Simulation summary

We ran DFT-r2SCAN on Au substituting for Ru in MoRu2Ni (P4/mmm) (1 in 16) and found that its lattice constant a is 3.818 Å, its lattice constant c is 3.661 Å, its mean distance from the doped site to its 12 nearest neighbours is 2.720 Å and its change in volume per atom is 0.911 %. When a substitutional P impurity at the S site (P_S) in Bi2Rh3S2 (#199) (site fraction 1/8) is calculated with DFT-r2SCAN, the density of states within about 0.4 eV of the Fermi level is 0.488 states/eV per atom. We ran MACE-MPA-0 (machine-learned potential) on In2Rb2As2O (#12) (remark: without LO-TO splitting) and found that its highest zone-center phonon frequency is 519 cm-1. When the (100) surface of In5PAs2Sb2 (#119) (4.4 Å thick film) is calculated with DFT-PBEsol, the electron affinity is 3.88 eV. When the (010) surface of HfBa2OS3 (#71) (12.4 Å thick film) is calculated with TM (remark: doubtful: it includes the strain energy of another functional's geometry), the surface energy is 0.79 J/m2. We ran PBEsol+D3 on Bi2SnGa2 (#139) and found that its density of states within about 0.2 eV of the Fermi level is 0.441 states/eV per atom. We ran r2SCAN+rVV10 on a neutral Al-site vacancy (V_Al) (site 6 of 9) in Al3NiPt (#156) (supercell of 45 atoms) and found that its density of states within about 0.4 eV of the Fermi level is 0.265 states/eV per atom. When a substitutional Al impurity at the Cd site (Al_Cd) (site 1 of 2) in Zn2HgCd2Te5 (#8) (site fraction 1/6) is calculated with DFT-HSE06, the calculated gap between filled and empty levels is 0.000 eV. We ran SOGGA on the (110) surface of Mo5W4 (#139) (20.0 Å thick film) (remark: doubtful: it includes the strain energy of another functional's geometry) and found that its surface energy is 3.45 J/m2. We ran DFT-HSE06 on the (001) surface of CoGa2 (Cmcm) (6.9 Å film) and found that its calculated band gap is 0.00 eV. We ran DFT-PBEsol on AlScGa2O6 (#146) and found that its mean electronic relative permittivity is 4.272, its long-wavelength refractive index (mean over directions) is 2.067 and its birefringence (extraordinary less ordinary index) is -0.039. When Pb4AgZn3Ba4 (#44) is calculated with SevenNet-l3i5 (machine-learned potential), the transverse speed of sound in a polycrystal is 1.338 km/s and the elastic Debye temperature is 137.3 K.